With GFN1-xTB (tight binding), we obtain for a neutral Sn-site vacancy in SnCSi6 [R3m] (supercell size: 32 atoms) a density of electronic states g(E) within roughly 0.4 eV on either side of the Fermi level of 0.331 states/eV per atom. Calculations on a substitutional Nb impurity at the Hf site in C15 HfZn2 [Fd-3m] (site fraction 1/8) with r2SCAN (remark: doubtful) yield a density of electronic states g(E) within roughly 0.4 eV on either side of the Fermi level of 0.821 states/eV per atom. Calculations on Ge substituting for Si in NiSi2 [Fm-3m] (1 in 16) with PBE yield a density of electronic states g(E) within roughly 0.4 eV on either side of the Fermi level of 0.295 states/eV per atom. Calculations on a neutral W-site vacancy in TaWSe4 [P-6m2] (supercell size: 24 atoms) with PBEsol (remark: doubtful) yield a density of electronic states g(E) within roughly 0.4 eV on either side of the Fermi level of 0.699 states/eV per atom. Calculations on a substitutional Pt impurity at the Ni site in CoNiSi4 [P4/mmm] (site fraction 1/4) with PBE+rVV10L yield a density of electronic states g(E) within roughly 0.4 eV on either side of the Fermi level of 0.199 states/eV per atom. Calculations on a neutral Si self-interstitial in PtPdSi2 [P2_1/m] (supercell size: 32 atoms) with PBE yield a density of electronic states g(E) within roughly 0.4 eV on either side of the Fermi level of 0.305 states/eV per atom. Calculations on Co2PtNi3Si6 [Pm] with LDA yield a density of electronic states g(E) within roughly 0.4 eV on either side of the Fermi level of 0.283 states/eV per atom. With LDA, we obtain for ordered Mo0.5W0.5Si2 [Cmmm] a density of electronic states g(E) within roughly 0.4 eV on either side of the Fermi level of 0.128 states/eV per atom.